Ca₅Hg₃ [Fmmm, No. 69], indium at the mercury position (In(Hg)) (9-fold site), 1/12 substitution; PET-OMat-S (machine-learned potential); substitution energy E_sub: 0.27 eV
CaSc₂Pt₃ [P4/mmm, No. 123], cadmium at the calcium position (Cd(Ca)), 1/4 substitution; r2SCAN+SOC (remark: doubtful: it includes the strain energy of another functional's geometry); substitution energy E_sub: 0.96 eV
mercury selenide [P4₂/mnm, No. 136], gallium at the mercury position (Ga(Hg)), 1/16 substitution; LDA (remark: doubtful: it includes the strain energy of another functional's geometry); substitution energy E_sub: -0.24 eV
D022 VAl3 [I4/mmm], Zn substituting for Al (site 2 of 2), 1 in 27; mBEEF (remark: doubtful: it includes the strain energy of another functional's geometry); substitution energy E_sub: 0.35 eV
MgCd₂ZnTe₄ [Pm, No. 6], silver at the zinc position (Ag(Zn)), 1/4 substitution; r²SCAN; substitution energy E_sub: 1.42 eV
Cd5Hg3Se4Te4 [Pm], Ag substituting for Hg (site 1 of 3), 1 in 6; optB86b-vdW (remark: doubtful: it includes the strain energy of another functional's geometry); substitution energy E_sub: 0.55 eV
ScNi2 [Fd-3m], Hf substituting for Sc, 1 in 8; revTPSS (remark: doubtful: it includes the strain energy of another functional's geometry); substitution energy E_sub: -0.01 eV
L12 Ni₃Sn [Pm-3m, No. 221], zinc at the tin position (Zn(Sn)), 1/8 substitution; SCAN (remark: doubtful: it includes the strain energy of another functional's geometry); substitution energy E_sub: 0.51 eV